GGA-PBE predicts that a two-dimensional (2D) nanosheet of Ge1 Pb1 S2 Se2 has a DOS within ~0.2 eV of EF of 0.248 states/eV per atom.

DFT-LDA gives ordered Sn0.25Ge0.75 (P3m1) (uniaxially strained by +2.4% along [0001]) a mean atomic volume of 25.7 Å^3/atom.

GFN1-xTB (tight binding) gives As1 In3 P2 (P3m1) a G_Hill of 20.83 GPa, a modulus of elasticity (Hill average) of 56.23 GPa, a C11 of 94.48 GPa, a C12 of 48.65 GPa, a C13 of 43.36 GPa and a C33 of 101.5 GPa.

When PbI2 (P-3m1) is measured, the band gap is 2.4 eV (approximate). GLLB-SC predicts that 6R-PbI2 has a theoretical E_gap of 3.72 eV.

GGA-PBE gives CrNbO4 (Cmmm) a mass per unit volume of 5.257 g/cc, an average nearest-neighbor distance of 1.993 Å, a unit cell dimension a of 6.514 Å, a b-axis lattice constant of 6.630 Å, a c of 3.056 Å and an average nearest-neighbor distance at the 6-coordinate Cr site of 1.994 Å.

HSE predicts that LaYAl2O6 (R32) has a theoretical minimum direct band gap of 6.257 eV.

r2SCAN+rVV10 gives Ca1 Cd1 Li4 Sn2 (R-3m) a DOS within ~0.2 eV of EF of 0.243 states/eV per atom.

GGA-PBE gives Mn2 Pb1 Sb1 (P-6m2) a DOS within ~0.2 eV of EF of 0.539 states/eV per atom, a mean magnitude of the group velocity on the Fermi surface of 4.904 10⁵ m/s, a spin polarization near the Fermi level of -10.79 % and a maximum atom-resolved spin moment of 3.323 Bohr magnetons.

rev-vdW-DF2 gives S8 Sn1 W3 (Imm2) a formation energy from the elements of -0.67 eV/atom.

GGA-PBEsol gives PbSn4SeTe4 (I4/mmm) (+2% biaxial strain in the (001) plane) an E_strained − E_unstrained of 9.542 meV/atom and an average in-plane normal stress (+ tensile, − compressive) of 2.391 GPa.

GGA-PBE gives PrIrCoP2 (P3221) a formation energy from the elements of -0.96 eV/atom.

MACE-MPA-0 (machine-learned potential) predicts that Hf2 Nb1 O6 (P-3m1) (+3% equibiaxial strain in (0001)) has a mean atomic volume of 11.0 Å^3/atom.

GGA-PBEsol gives Al7 As2 P4 Sb1 (P1) (using the Ga7P4As2Sb cell parameters) a hole effective mass mh* harmonically averaged over directions of 0.345 m_0.

HSE gives S8 Sn3 Zr1 (Pm) a theoretical E_gap of 0.98 eV.

GGA-PBE gives Ba1 Fe1 Si1 (P21/c) a unit cell dimension a of 6.804 Å, a b-axis lattice constant of 6.962 Å, a c of 7.697 Å and an interaxial angle β in the conventional cell of 122.8 deg.

PET-OMat-S (machine-learned potential) predicts that LaB2 (I4/mmm) has a lowest optical phonon frequency at Γ (imaginary shown as negative) of 90.94 cm^-1.